At the DFT-r2SCAN level, NiPSe (space group P2_1/c) shows a states at the Fermi level per eV per atom of its element (Ni 3d) of 0.70, a states at the Fermi level per eV per atom of its element (P 3p) of 0.38 and a states at the Fermi level per eV per atom of its element (Se 4p) of 0.28. At the DFT-r2SCAN level, Y2Co3Al14 (space group P6_3/mmc) shows a bulk modulus of 117 GPa. According to DFT-r2SCAN, ScRuGe (space group Pnma) has a formation energy of -0.8 eV/atom. At the DFT-r2SCAN level, Cs2K4Mg2O5 (space group C2/m) shows a formation energy of -1.7 eV/atom. According to DFT-r2SCAN, Mg5Ga4Al4 (space group I4/m) has an absorption of a small sphere in water (400 to 700 nm) of 7.0 μm²/μm³ and an absorption of a small sphere in water (700 to 1350 nm) of 2.8 μm²/μm³. According to r²SCAN+rVV10, Gd(SH)2Cl (space group P2_1/m) has a computed least direct gap of 2.60 eV. According to DFT-r2SCAN, Nb2MnFe3 (space group P6_3/mmc) has a magnetisation of 0.30 T and a spin polarisation at Fermi level of 5 %. According to DFT-r2SCAN, MnScInS3 (space group Cmcm) has an elastic constant (C44) of 8.5 GPa, an elastic constant (C55) of 33.4 GPa and an elastic constant (C66) of 17.4 GPa.